First-principles data

[rVV10] Nb4Si3GeSe4 (space group I-42m): ΔEf = -0.5 eV/atom
[r2SCAN meta-GGA] orthorhombic VB4 (space group Immm, #71) (remark: without LO-TO splitting): highest phonon wavenumber at q = 0 (without LO–TO splitting) = 876 cm⁻¹
[GGA-PBEsol] monoclinic Ga2Cu2Te3Se (space group C2, #5): GH = 27.16 GPa, aggregate Young's modulus Y (VRH) = 70.66 GPa, Γ-point frequency of the computational cell's topmost phonon branch = 222.7 cm⁻¹, enthalpy of mixing ΔH_mix from the I-42d end members CuGaSe2 and CuGaTe2 = 10.14 meV atom⁻¹, ν (Hill average) = 0.301, vL (polycrystal) = 4.003 km/s
[r2SCAN meta-GGA] orthorhombic In2WSbO8 (space group Cmmm, #65): ρ = 7.437 g/cm3, nearest-neighbor distance averaged over all atoms = 1.983 angstrom, unit cell dimension a = 6.697 angstrom, unit-cell edge length b = 6.903 angstrom, unit-cell edge length c = 6.407 angstrom, average distance from the W site to its 6 nearest neighbors = 1.952 angstrom
[r2SCAN meta-GGA] half-Heusler PtScSb, -1% (110) biaxial strain (remark: without LO-TO splitting): highest phonon wavenumber at q = 0 (without LO–TO splitting) = 238 cm⁻¹
[optB88-vdW] monoclinic InTlRb2Br4 (space group P2/m, #10): mean atomic volume = 39 Å³/atom
[rVV10] BiSbSeTe2 (space group P2/m), -0.75% uniaxial strain along [010]: softest optical mode frequency at q = 0 (negative if unstable) = 39.21 cm⁻¹
[PET-OMAD-S (machine-learned potential)] CsCl-type CuPd, (111) in-plane biaxial strain of -1.5%, no out-of-plane cell relaxation: energy relative to the unstrained structure = 7.804 meV atom⁻¹, average of the two in-plane principal stresses (tension taken as positive) = -6.707 GPa
[DFT-LDA] Nb3TiRh2 (space group P4mm): mean atomic volume = 16 Å³/atom
[SCAN] hexagonal TaNaSe2 (space group P-6m2, #187): mean atomic volume = 20 Å³/atom
[PET-OMat-S (machine-learned potential)] tetragonal ZnHg2CdTe4 (space group P-4m2, #115), +2% (110) biaxial strain (remark: without LO-TO splitting): highest phonon wavenumber at q = 0 (without LO–TO splitting) = 161 cm⁻¹
[r2SCAN meta-GGA] orthorhombic Pd4Ba4Te3Se (space group Imm2, #44), +3% (010) biaxial strain: maximum distance from Te to its first-shell neighbors = 2.802 angstrom, lattice strain Δd/d0 of the (010) planes = -2.268 %
[optPBE-vdW] Hg3STeSe (space group P21): Γ-point frequency of the computational cell's topmost phonon branch = 233.2 cm⁻¹, enthalpy of mixing ΔH_mix from the Cmc21 end members Hg3SSe2 and Hg3STe2 = 1.675 meV atom⁻¹
[r2SCAN meta-GGA] orthorhombic Ba2Te2Se3S (space group Fmm2, #42): ρ = 5.337 g/cm3, nearest-neighbor distance averaged over all atoms = 2.898 angstrom, unit cell dimension a = 10.66 angstrom, unit-cell edge length b = 10.79 angstrom, unit-cell edge length c = 8.645 angstrom, avg. distance from Se to its 2 NNs = 2.784 angstrom
[HSE06 hybrid DFT] tetragonal TlZr2 (space group I4/mmm, #139): C44 = 93.61 GPa
[r2SCAN meta-GGA] VTa2NbC4 (space group Pmmm): ΔEf = -0.7 eV/atom
[GGA-PBEsol] KAlO2 (space group I-42d): static dielectric constant = 9
[HSE06 hybrid DFT] Ta2SiGe (space group P2/m): softest optical mode frequency at q = 0 (negative if unstable) = -91.64 cm⁻¹
[DFT-LDA] orthorhombic Hf2BiNaO6 (space group Imm2, #44), -2% uniaxial strain parallel to [001]: calculated direct band gap = 3.331 eV
[HSE06 hybrid DFT] Cs2BaCl4 (space group I4/mmm): softest optical mode frequency at q = 0 (negative if unstable) = -37.31 cm⁻¹
[PET-OMat-S (machine-learned potential)] tetragonal Rh2TiGe2 (space group I4/mmm, #139), +3% (001) biaxial strain: energy relative to the unstrained structure = 15.65 meV atom⁻¹, average of the two in-plane principal stresses (tension taken as positive) = 4.798 GPa
[SevenNet-l3i5 (machine-learned potential)] monoclinic Tl2NaKI4 (space group P2/m, #10), +3% uniaxial strain parallel to [100]: mean atomic volume = 43 Å³/atom
[HSE06+D3(BJ)] β-As2Te3, +0.8% (0001) biaxial strain: calculated band gap = 0.2 eV; vs experimental value: unstrained As2Te3 (amorphous): optical gap 0.83 eV (300 K, liquid quenched)
[HSE06 hybrid DFT] ilmenite CdSnO3 (space group R-3), -1.2% biaxial strain in the (10-10) plane: calculated direct band gap = 2.899 eV; vs experimental value: unstrained CdSnO3 (ilmenite, R-3): band gap 3.07 eV